DFT results

Ta2W3Mo2, (10-11) surface slab, about 11 Å thick (on the ordered crystal's own axes), with Ti for the outermost Ta by DFT (r2SCAN) → E_vac − EF 3.74 eV
Cr23C6 (Fm-3m, No. 225), tungsten substituting for chromium (WCr) (12-fold site), 1 in 23 by DFT (r2SCAN) → ΔE_sub 0.75 eV
In2Se (indium(I) selenide) (P-3m1, No. 164), (10-11) slab, 8.9 Å film by DFT (r2SCAN) → E_vac − EF 3.82 eV
Y2SiMoO8 (C2, No. 5), neutral fluorine interstitial (F(i)), 24-atom cell by DFT (PBEsol) (remark: doubtful: it relaxed to a cell whose proportions differ from the given one's by over 8%) → total spin magnetic moment of the cell 1 Bohr magnetons, largest atomic spin magnetic moment 0.205 Bohr magnetons
Pd2NiTe2 (Ibam, No. 72) by BEEF-vdW → electronic density of states near the Fermi level (within about 0.2 eV) 0.588 states/eV per atom
A15 V3Pd, titanium substituting for vanadium (Ti(V)), 1 in 24 by DFT (PBEsol) → ΔE_sub -0.41 eV
AuAsO4 (C2/c, No. 15) by DFT (r2SCAN) → bulk modulus B 28 GPa
HfTaSe4 (P-3m1, No. 164), neutral tantalum-site vacancy (VTa), 36-atom cell, from the pure elements by mBEEF (remark: doubtful: it includes the strain energy of another functional's geometry) → E_f 3.12 eV